- LaRu₄P₁₂ [Im3̄]: PBE0 E_form -0.88 eV/atom
- LiMgPO₄ [Pnma]: HSE06+D3 E_form -2.74 eV/atom
- beta-BeI₂: PBE+D3 E_form -0.51 eV/atom [expt.: BeI2 (phase not stated): formation enthalpy -192.5 kJ/mol (298.15 K)]
- epsilon-FeSi [P213]: GGA-PBE average volume per atom 11.0 Å3/atom